bare CoSi2(111), ending in a Si-Co-Si trilayer, surface Si atom (bonded to 3 Co and Si, and to O of the adsorbate; 0.1 Å above the adsorbate-free surface's top heavy atom) beside intact adsorbed Co(CO)3(NO), coverage 0.91 per nm²
functional: PBEsol ΔSCF on r²SCAN+rVV10 geometries
remark: its lab check passed, but had no case like this; at best metastable, as a reacted form is lower
Si 2p3/2 core-level binding energy relative to E_F (calibrated against one experimental peak): 99.63 eV
Si 2p3/2 relative binding energy (substrate line set to zero): 0.05 eV